{"formula": "aqueous PAA/HF oxidation of the edge Si(OH)F-Si bond on an H-terminated Si10 cage representing Si(100)", "case": "3 further explicit H2O molecules, [etchant] 1 M, preassociated, alternative path, multistep oxidation pathway", "xc": "ωB97M-V/C-PCM//B3LYP-D4", "remark": "this method missed its lab check", "Gibbs free energy of activation ΔG‡ at 25 °C for the greatest climb from the reactants or any previously reached minimum [kJ mol⁻¹]": 78.5}
{"formula": "cleavage of the Si–O bond in the cluster model Si(NH2)2(OH)–OSiH3 of silicon oxynitride by HF2⁻ and NH4⁺ in water", "case": "with 3 extra water molecules treated explicitly, 1 mol L⁻¹ preassembled etchant, via an associative pathway", "xc": "ωB97M-V/C-PCM//B3LYP-D4", "remark": "this method missed its lab check; probably overstates the barrier, as another protonated group would leave first", "Gibbs free energy of activation ΔG‡ at 25 °C for the greatest climb from the reactants or any previously reached minimum [kJ mol⁻¹]": 88.2, "per-bond log10 TST rate (rate in s⁻¹) for 1 M preassociated etchant at T = 25 °C": -2.7}
{"formula": "Sn(OH)3-OSn(OH)2CH3 cluster (model of a Sn-oxo resist) undergoing Sn-O bond cleavage by HF2⁻ in aqueous solution", "case": "3 added explicit waters, c(etchant) = 1 mol/L, via initial addition of the new group to the metal", "xc": "r²SCAN-D4/SMD//B3LYP-D4", "remark": "this method missed its lab check; the metal has fewer neighbors than in many solids, so may react far more easily than its film; the metal may hold too few waters; ωB97M-V's barriers on metals are below measured ones; forms with a further bridge, which can be much lower, were left out", "Gibbs free energy of activation ΔG‡ at 25 °C for the greatest climb from the reactants or any previously reached minimum [kJ mol⁻¹]": 43.8, "per-bond log10 TST rate (rate in s⁻¹) for 1 M etchant at T = 25 °C": 5.1}
{"formula": "F⁻-induced rupture of the Si–Si bond in the model silicon cluster Si(SiH3)2F-SiH3 in water with NH4⁺ present", "case": "with 3 extra water molecules treated explicitly, 1 mol L⁻¹ preassembled etchant, via an associative pathway", "xc": "r²SCAN-D4/SMD//B3LYP-D4", "remark": "this method missed its lab check; B3LYP-D4 and ωB97M-V disagree, so the saddle may be misplaced", "Gibbs free energy of activation ΔG‡ at 25 °C for the greatest climb from the reactants or any previously reached minimum [kJ mol⁻¹]": 81.2, "per-bond log10 TST rate (rate in s⁻¹) for 1 M preassociated etchant at T = 25 °C": -1.4}
{"formula": "H3PO4-assisted Si-Ge hydrolysis step in aqueous etching of SiGe (modeled by the Si(OH)3-GeH3 cluster)", "case": "3 additional explicit water molecules, 1 M etchant, associative pathway, not the lowest path found", "xc": "ωB97M-V/C-PCM//B3LYP-D4", "remark": "this method missed its lab check; ωB97M-V's barriers for Ge and SiGe are far above those from measured etch rates", "Gibbs free energy of activation ΔG‡ at 25 °C for the greatest climb from the reactants or any previously reached minimum [kJ mol⁻¹]": 105.6}
{"formula": "neutral Ge–Si bond hydrolysis in Ge(OH)F2–SiH3 (SiGe cluster model) in water", "case": "pure water, 3 explicit water molecules added, via the associative pathway", "xc": "ωB97M-V/SMD//B3LYP-D4", "remark": "this method missed its lab check; ωB97M-V's barriers for Ge and SiGe are far above those from measured etch rates", "Gibbs free energy of activation ΔG‡ at 25 °C for the greatest climb from the reactants or any previously reached minimum [kJ mol⁻¹]": 194.6, "base-10 logarithm of the per-bond Eyring rate (s⁻¹) in neat water at 25 °C": -21.3}
{"formula": "Y–O bond cleavage in Y(OH)2(H2O)-OY(OH)2(H2O) (a cluster model of Y2O3) by F⁻ in aqueous solution", "case": "3 added explicit waters, c(etchant) = 1 mol/L, via initial addition of the new group to the metal", "xc": "LC-ωPBE-D3(BJ)/SMD//B3LYP-D4", "remark": "this method missed its lab check; rough, as its top isn't a saddle; the metal has fewer neighbors than in many solids, so may react far more easily than its film; the metal may hold too few waters; ωB97M-V's barriers on metals are below measured ones; forms with a further bridge, which can be much lower, were left out", "Gibbs free energy of activation ΔG‡ at 25 °C for the greatest climb from the reactants or any previously reached minimum [kJ mol⁻¹]": 27.9, "per-bond log10 TST rate (rate in s⁻¹) for 1 M etchant at T = 25 °C": 7.9}
{"formula": "hydrolytic cleavage of the silicon–oxygen bond of the SiO2 model compound Si(OH)2F-OSi(OH)3 by H3O⁺ in aqueous acid", "case": "2 additional explicit water molecules, 1 M etchant, associative pathway, not the lowest path found", "xc": "LC-ωPBE-D3(BJ)/SMD//B3LYP-D4", "remark": "this method missed its lab check; probably too high, as the hydronium must stay beside the bond", "Gibbs free energy of activation ΔG‡ at 25 °C for the greatest climb from the reactants or any previously reached minimum [kJ mol⁻¹]": 82.5}